Simulation summary

| crystal | space group | case | method | remark | result |
|---|---|---|---|---|---|
| α-Al₂O₃ | - | interstitial Ta (Taᵢ), charge -1, spin 1, about C1 symmetry, nucleus: Al with 6 O at 1.82 to 1.98 Å, 5.03 Å from the atom with the most spin | PBEsol on HSE06 geometries | this charge is never the stable one; the ground state is unsure; the isotropic part lacks core polarization | isotropic ²⁷Al hyperfine coupling a 12.6 MHz; axial ²⁷Al hyperfine coupling b (A∥ = a + 2b) 0.68 MHz |
| a-In-Ga-O (cation ratio In:Ga = 1:5) | - | Ga atom (bonded to 5 O; 3.90 Å from the defect) at an O vacancy holding two H (charge 0; as two H on metals; the missing O was bonded to 3 Ga; nearest metals Ga at 1.9 Å, Ga at 2.0 Å, Ga at 2.1 Å, Ga at 3.7 Å and Ga at 3.9 Å) | r²SCAN | not checked against measurements; a learned potential made the glass; with the core hole its sign may differ | initial-state Ga 1s binding-energy shift (relative to its element's mean in the defect-free film) -0.25 eV; initial-state Ga 1s binding-energy shift (relative to the same atom without the defect) 0.12 eV |
| formation of atomic silicon and hexafluoroacetylacetonate from SiOC(CF₃)(CHC(CF₃)(O)) on Rh(100) (all species adsorbed) | - | hfac: hexafluoroacetylacetonate | rev-vdW-DF2 | not checked against measurements | reaction energy (each species adsorbed separately) -0.38 eV |
| α-quartz SiO₂ | #154 | Hf substituting for Si paired with interstitial F (Hf_Si–Fᵢ), total magnetization (μB): 1 for q = 0, 0 for q = -1, metastable minimum for q = 0 | HISS | such values missed their lab check | emission width at 0 K (electron capture at charge 0) 0.79 eV |
| rutile TiO₂ | #136 | Cu substituting for Ti (Cu_Ti), spin magnetic moments of 1 and 0 μB in charge states -2 and -3, respectively | HSE | depends on the cell's size; such values missed their lab check | relaxation energy (charge -2, from the geometry of charge -3) 0.75 eV; Huang Rhys factor (charge -2, from the geometry of charge -3) 20; effective phonon energy (charge -2, along the -2/-3 configuration coordinate) 29 meV; relaxation energy (charge -3, from the geometry of charge -2) 0.73 eV; Huang Rhys factor (charge -3, from the geometry of charge -2) 22; effective phonon energy (charge -3, along the -2/-3 configuration coordinate) 25 meV |
| amorphous In-Ga-Zn oxide (In:Ga:Zn = 2:3:1) | - | O atom (neighbours Ga at 1.82 Å (which has 4 O), Zn at 1.94 Å (4 O), In at 2.13 Å (5 O)), defect-free, quenched sample 5, 1 eV broadening, energy scale calibrated to ZnO's measured peak | LAK with a full core hole on r2SCAN geometries | not checked against measurements; a learned potential made the glass | peak cross-section of the O K-edge absorption (1st of 3 peaks) 0.96 Mb; peak cross-section of the O K-edge absorption (2nd of 3 peaks) 0.89 Mb; peak cross-section of the O K-edge absorption (3rd of 3 peaks) 0.55 Mb |
| the reaction Al(acac)(CH3)2* → Al(acac)(CH3)* + CH3* on Cu(111) | - | acac: acetylacetonate | harmonic transition-state theory on r2SCAN+rVV10//rev-vdW-DF2 | the same calculation in rev-vdW-DF2 missed its lab check on barriers | log10 of the forward rate constant in s⁻¹ (200 °C) 6.1; log10 of the forward rate constant in s⁻¹ (300 °C) 7.1; log10 of the forward rate constant in s⁻¹ (400 °C) 7.7; log10 of the backward rate constant in s⁻¹ (300 °C, per site at unit coverages) 4.2; log10 of the reaction probability per collision from the gas (300 °C) -2.0 |
| HfO₂ | #29 | Al substituting for Hf paired with N substituting for O (Al_Hf–N_O), charge +3, spin 1/2, on the O site with 3 Hf at a mean 2.10 Å, about C1 symmetry, nucleus: N with 2 O at 1.32 to 1.35 Å and 1 Al at 1.95 Å, part of the defect and with the most spin | PBEsol on HSE06 geometries | the electron may be partly the host's own | isotropic ¹⁴N hyperfine coupling a 27.2 MHz; axial ¹⁴N hyperfine coupling b (A∥ = a + 2b) 30.9 MHz; quadrupole coupling eQVzz/h of ¹⁴N 4.75 MHz; net spin on the atom (in its Voronoi cell) 0.522 electrons |
| Si adatom on bare InAs(110) | - | - | r2SCAN+rVV10 | not checked against measurements; a lower site may have been missed; the adatom is metastable, as it's lower once it enters or rearranges the surface | adsorption energy from the free atom (negative if bound) -2.814 eV |
| MoSe₂ | #194 | (0001) cleavage, 2H polytype, cleavage across the 3.24 Å gap between adjacent Se planes | r2SCAN+rVV10 | on a k-mesh that may miss the band edges | computed band gap (at a rigid opening of 0.15 Å) 1.01 eV; computed band gap (at a rigid opening of 0.3 Å) 1.02 eV; computed band gap (at a rigid opening of 0.45 Å) 1.04 eV; computed band gap (at a rigid opening of 0.6 Å) 1.05 eV; computed band gap (at a rigid opening of 0.67 Å) 1.05 eV; computed band gap (at a rigid opening of 0.8 Å) 1.06 eV |
| 2H-WSe₂ | - | O substituting for Se paired with a Se monovacancy (O_Se–V_Se), 2H polytype, at the measured lattice, charge -1, Cs but nearly C3v symmetry, local vibrational mode: the highest of 3 | GGA-PBEsol | - | harmonic wavenumber 554 cm-1 |
| gas-phase dissociative ionization e⁻ + Hf(NMe2)3(O2CH) → Hf(NMe2)3⁺ + O2CH + 2 e⁻ | - | - | r2SCAN-D4//ωB97X-D3(BJ) | not checked against measurements | thermochemical threshold energy at 0 K 10.85 eV |
| Ge replacing Cu at the coincidence interface between the Al-terminated (001) face of θ-phase CuAl₂ and a graphene bilayer | - | 1 solute per 1.08 nm², 3:20 surface-cell coincidence, twist 15°, graphene strain 3.5% and -0.4% | rev-vdW-DF2 | the same calculation in r2SCAN missed its lab check; an idealized interface, with no sites tried inside the graphene | Rice-Wang change in the work of separation per solute atom (negative if embrittling) (solute on the CuAl2 fracture surface) 0.01 eV |
| Al/Mo co-substituted Pca2₁ HfO₂ (Al on 6.25% of cation sites, Mo on 3.12% of cation sites) | - | fully relaxed Hf₂₉Al₂MoO₆₄ supercell, one special quasi-random structure | r2SCAN+rVV10 | - | mean Born effective charge of Al 3.45 e; mean Born effective charge of Hf 5.20 e; mean Born effective charge of Mo 6.38 e; mean Born effective charge of O -2.57 e |
| a single Fe adatom at an A step (with a square microfacet) of Ag(111) | - | - | transition-state theory on RPBE with r2SCAN+rVV10's prefactor | the same calculation in r2SCAN+rVV10 missed its lab check on barriers; the prefactor is assumed, and may be tenfold off; only a scale, as the barrier is under 3 kT | rate per path of descending the step by exchange (400 °C) 1.3e+11 s⁻¹ |
| bare tetragonal SrTiO₃(001), SrO-ended, after 2.5 O per nm² were each replaced by 2 Br | - | periodic surface cell, 1.21 nm² in area | rev-vdW-DF2//r2SCAN+rVV10 | a rebuilt layer, which a real surface needn't reach | shift of the vacuum level from the unmodified surface (against the potential deep in the slab) 3.09 eV |
| a-In-Ga-O (cation ratio In:Ga = 2:1) | - | O atom (bonded to 3 In and 1 Ga; 2.59 Å from the defect) (the lower in coupling of 2 such) at an O vacancy holding two H (charge 0; as two H on metals; the missing O was bonded to 1 In and 2 Ga; nearest metals Ga at 1.9 Å, Ga at 2.0 Å, In at 2.5 Å, In at 3.1 Å and In at 3.3 Å) | LAK on r2SCAN geometries | such values missed their lab check; a learned potential made the glass | quadrupole coupling C_Q of ¹⁷O -2.99 MHz |
| adsorbed HI on RhAl(110) (mixed Al/Rh termination, I precoverage 4.9 nm⁻²) | - | slab area 1.01 × 10⁻¹⁴ cm² per cell | RPBE//rev-vdW-DF2 | the same calculation in rev-vdW-DF2 missed its lab check on clean surfaces; an adsorbed state may be short-lived | adsorption energy (negative if bound) 0.19 eV |
| AlN | - | Na substituting for Al (Na_Al), charge -1, spin 1/2, about Cs symmetry, nucleus: N with 3 Al at 1.80 to 1.82 Å and 1 Na at 2.17 Å, 3.61 Å from the atom with the most spin, mean of 2 alike | HSE | - | isotropic ¹⁴N hyperfine coupling a 0.83 MHz; axial ¹⁴N hyperfine coupling b (A∥ = a + 2b) 1.27 MHz; quadrupole coupling eQVzz/h of ¹⁴N -0.72 MHz; field-gradient asymmetry η 0.21; net spin on the atom (in its Voronoi cell) 0.023 electrons; net p spin on the atom (in its PAW sphere) 0.016 electrons |
| TaN | #187 | unsupported (0001) film with a thickness of 3.03 nm, made, 21-atomic-layer slab with two Ta-terminated surfaces | r²SCAN | magnetic here, unlike the bulk, perhaps spuriously; functionals differ widely on its moments; another spin state competes | largest atomic magnetic moment 0.21 μB; lowest atomic magnetic moment (negative if opposed to the largest) 0.00 μB; net sum of the atomic magnetic moments (per 21-atom cell) 0.44 μB |
| reaction Ni(tmeda)Cl2* → NiCl2* + tmeda* on Ni/Si-terminated NiSi(111) precovered with 3.9 I per nm² | - | 1.54 nm² cell, tmeda: tetramethylethylenediamine | harmonic transition-state theory on rev-vdW-DF2 | this method missed its lab check on clean surfaces' barriers; the path may rise further; any barrier to entering the layer is left out; only an estimate, as no saddle converged; may be too fast, as any rise to the separated fragments isn't counted | log10 of the reaction probability per collision from the gas (300 °C, if the layer doesn't block it) 0.0 |
| gaseous SiCl3(NH2) | - | name: aminotrichlorosilane | G0W0@ωB97X-D3(BJ)//ωB97X-D3(BJ) | - | binding energy of occupied level 7 (counted from the highest, with levels of like energy grouped) 15.6 eV; binding energy of occupied level 8 (counted from the highest, with levels of like energy grouped) 17.9 eV; binding energy of occupied level 9 (counted from the highest, with levels of like energy grouped) 18.4 eV |
| Si₂H₆/Si-terminated TaSi₂(101̄2) with an Cl precoverage of 9.2 nm⁻² | - | slab area 1.53 × 10⁻¹⁴ cm² per cell | RPBE//rev-vdW-DF2 | may include a further rebuilding of the surface; the layer is metastable; a rough estimate, and no saddle | energy to press the molecule through the layer, relative to the gas 2.55 eV |
| V_O–2H complex near the HfO₂/Si(001) interface | - | 6.5 Å into amorphous HfO₂ from interface 1, the upper Si(001) face against HfO₂ | r²SCAN | one site in one model; not checked against measurements | binding energy (positive if bound) relative to 2 separate atoms of interstitial H 6.9 Å into the amorphous HfO2 (Fermi level at the CBM of Si) 1.59 eV |